First-principles data

Calculations on a N atom occupying an O lattice site in GeSi2O6 in C2/c (site 8f at 0.11 0.3 0.15) with r²SCAN with HSE06 band edges (remark: further charges may be stable) yield a transition level above valence band (0/-1) of 3.56 eV and a transition level below conduction band (0/-1) of 3.07 eV. With r2SCAN meta-GGA, we obtain for a MgCdGe2P4(001) slab in I-4 (half a layer of P termination above MgGe, from the bulk band edges) an ionization potential of 5.61 eV. With r²SCAN+rVV10 with HSE06 band edges, we obtain for a Cl atom occupying a S lattice site in Rb3Pr3P4S16 in P-1 (site 2i at 0.27 0.08 0.7) a unpaired electrons (charge +1) of 0.00, a unpaired electrons (charge 0) of 1 and a unpaired electrons (charge -1) of 0.00. With r²SCAN+rVV10, we obtain for an In4SbAs3(110) slab in P-43m (In2SbAs termination above In2As2 and, on the other side, In2As2 termination above In2SbAs) a mean surface energy of 0.63 J/m² and a mean tensile surface stress averaged over directions of 0.5 N/m. Calculations on a metavariscite-type InPO4·2H2O(001) slab (H (out of OH2) termination above OH (out of OH2), O, O, P, InOH, O2H, O2H, InOH, P, O, O and OH2, from the bulk band edges) with r2SCAN meta-GGA yield an ionization potential of 8.14 eV. With r2SCAN meta-GGA, we obtain for a pair made of a C atom occupying an O lattice site and a H interstitial in m-zirconium oxide (remark: C_O–H_i(+7) may not be converged) a metastable transition level above valence band (+7/+6) of 2.11 eV. Calculations on a C12H6Br2Cu2FeN8(100) slab in C2/c (Cu termination above C, from the bulk band edges) with HSE06 hybrid DFT yield an ionization potential of 5.81 eV. With r²SCAN with HSE06 band edges, we obtain for F on O's site in Cu2GaAlO4 in P-3m1 (site 2d at 1/3 2/3 0.09, in the growth that favours it most) a formation energy with Fermi level in mid gap of 1.99 eV. Calculations on an intermetallic CaRh2In2(110) slab in P4/mbm (half a layer of Ca termination above RhIn) with r2SCAN meta-GGA yield a surface energy of 1.25 J/m². With r²SCAN+rVV10 with HSE06 band edges, we obtain for a Cl atom occupying a S lattice site in Sc2TeS2 in Immm (in the growth that favours it most) (remark: further charges may be stable) a formation energy with Fermi level at valence band top (charge +1) of -0.55 eV and a formation energy with Fermi level at valence band top (charge 0) of 0.95 eV. Calculations on a niobium trisulfide-HP(10-1) slab in P2_1/m (S termination above 2 S) with r²SCAN+rVV10 yield a cleavage energy of 24.1 meV/Å² and a tensile surface stress averaged over directions of 0.1 N/m. Calculations on a P atom occupying a Se lattice site in bismuth indium selenide (BiIn2Se4) in P4/nnc (in the growth that favours it most) with r²SCAN+rVV10 with HSE06 band edges (remark: further charges may be stable) yield a formation energy with Fermi level at valence band top (charge +1) of 0.75 eV and a formation energy with Fermi level at valence band top (charge -1) of 1.90 eV. With r²SCAN+U, we obtain for the random-alloy phase of (V0.75Ga0.25)2O3 in C2/c a mean sizes of spin moments in atomic spheres (V) of 1.47 μB. With r²SCAN+rVV10 with HSE06 band edges, we obtain for interstitial Cu in Te2SeO7 in Pmn21 (remark: further charges may be stable) a unpaired electrons (charge +2) of 1, a unpaired electrons (charge 0) of 1 and a unpaired electrons (charge -1) of 0.00. Calculations on the (10-10) face of strontium calcium vanadium fluoride (SrCaVF6) in P-31c (Ca (out of CaVF2) termination above 2 F, VF2 (out of CaVF2) and 2 F, from the bulk band edges) with HSE06 hybrid DFT yield an ionization potential of 3.25 eV. Calculations on a magnesium hexafluorogermanate(0001) slab in R-3 (half a layer of Mg termination above 3 F, from the bulk band edges) with r2SCAN meta-GGA yield an ionization potential of 11.62 eV. Calculations on a potassium thioarsenate(011) slab in Pnma (S termination above KS, from the bulk band edges) with HSE06 hybrid DFT yield an ionization potential of 5.79 eV. With r²SCAN+rVV10 with HSE06 band edges, we obtain for the Mo vacancy in 2H-molybdenum(IV) sulfide (remark: The perfect crystal gains by a distortion that a defect or a carrier set off in another calculation, so it is probably unstable at 0 K, and these numbers are for the undistorted form) a unpaired electrons (charge -1) of 1, a unpaired electrons (charge -2) of 2 and a unpaired electrons (charge -3) of 1. Calculations on a Se atom occupying a Cl lattice site in Be2Te7Cl6 in Pnnm (site 8h at 0.14 0.15 0.15) with r²SCAN+rVV10 with HSE06 band edges yield a unpaired electrons (charge +1) of 0.00, a unpaired electrons (charge 0) of 1 and a unpaired electrons (charge -1) of 0.00. With r2SCAN meta-GGA, we obtain for a Sr3Cu3(PO4)4(10-1) slab in C2/c (SrO termination above O, P, O, O, Cu, O, PO, O, O, SrCu, O, O, PO, O, Cu, O, O, P, O, SrO, SrO, O, P, O, O, Cu, O and O) an empty surface states below conduction bottom of 0.30 eV and a tensile surface stress averaged over directions of 1.3 N/m. With HSE06 hybrid DFT, we obtain for the random-alloy phase of CuB(S0.375Se0.625)2 in I-42d a calculated band gap with spin-orbit coupling of 2.39 eV and a calculated gap bowing of 0.50 eV. With r²SCAN+rVV10, we obtain for the (110) face of magnesium gold fluoride (MgAu2F8) in C2/m (F termination above AuF) an outer atoms move out from slab middle (F) of 0.42 Å. Calculations on the (100) face of magnesium nickel tantalum oxide (Mg2NiTa2O8) in C2/c (Mg termination above O) with r²SCAN+U yield a moment within spheres of topmost atoms (Ni) of 1.71 μB. With r2SCAN meta-GGA, we obtain for an intermetallic Fe7Al2(11-20) slab in P-3m1 (Fe7Al2 termination above Fe7Al2) an outer atoms move out from slab middle (Al) of 0.05 Å.